Relaxed structures from a DFT study of the gas-phase abstraction Ta(CH3O)5 + OH → Ta(CH3O)4(HCHO) + H2O

They can include metastable forms and fragments. Learned potentials proposed many of the starting structures.

The products' complex (5 C, 16 H, 6 O and 1 Ta atoms, doublet), relaxed in ωB97X-D3(BJ):
28
pbc="F F F"
Ta 0.17 0.232 0.381
C -0.908 1.348 -2.338
H -0.281 0.595 -2.85
H -0.687 2.341 -2.766
H -1.974 1.128 -2.543
O -0.657 1.346 -0.963
C -2.597 1.044 1.335
H -3.287 1.062 2.189
H -2.396 -0.724 0.217
H -2.817 1.651 0.444
O -1.318 0.79 1.604
C 1.591 -1.958 -1.184
H 2.423 -1.987 -0.459
H 0.911 -2.799 -0.952
H 2.004 -2.12 -2.194
O 0.911 -0.728 -1.144
C 1.986 2.695 0.388
H 1.239 3.168 -0.272
H 2.925 2.56 -0.175
H 2.181 3.361 1.245
O 1.525 1.45 0.855
C 0.472 -2.439 2.096
H -0.347 -2.963 1.573
H 1.39 -3.045 2.012
H 0.208 -2.354 3.164
O 0.676 -1.169 1.554
O -1.622 -1.223 -0.129
H -1.718 -1.262 -1.089

The reactants' complex (5 C, 16 H, 6 O and 1 Ta atoms, doublet), relaxed in ωB97X-D3(BJ):
28
pbc="F F F"
Ta -0.35 -0.229 0.344
C -1.667 2.461 -0.761
H -2.122 3.131 -0.012
H -2.337 2.416 -1.638
H -0.7 2.892 -1.076
O -1.486 1.19 -0.217
C 2.563 0.863 -0.552
H 2.865 -0.106 -0.125
H 2.901 0.955 -1.599
H 3.044 1.674 0.029
O 1.186 1.074 -0.464
C 0.949 0.29 3.105
H 1.638 -0.547 2.897
H 0.485 0.138 4.095
H 1.524 1.232 3.132
O -0.049 0.357 2.121
C -1.856 -2.892 0.762
H -2.479 -3.021 1.664
H -2.346 -3.414 -0.078
H -0.868 -3.349 0.944
O -1.724 -1.526 0.466
C -0.368 0.012 -2.752
H -1.467 -0.072 -2.698
H -0.11 1.081 -2.836
H -0.005 -0.504 -3.657
O 0.244 -0.555 -1.619
O 1.085 -1.541 0.641
H 1.449 -2.011 -0.116
